NbW3Se6Te2 in P-6m2 by mBEEF (remark: doubtful: the average over energy may be far from the value at the Fermi level itself, and can even change the other way) -> density of states N(E) averaged over approximately E_F ± 0.4 eV 0.245 states/eV per atom
VCrP (vanadium chromium phosphide) in P-31m, #162 by r2SCAN+rVV10 -> density of states N(E) averaged over approximately E_F ± 0.4 eV 0.540 states/eV per atom
Rh2Al3In3 in Pmc21, at 2 GPa by DFT-PBEsol -> density of states N(E) averaged over approximately E_F ± 0.4 eV 0.360 states/eV per atom
Mg4Ir8Al3Si in Pm-3m by r2SCAN+rVV10 (remark: doubtful) -> density of states N(E) averaged over approximately E_F ± 0.4 eV 0.227 states/eV per atom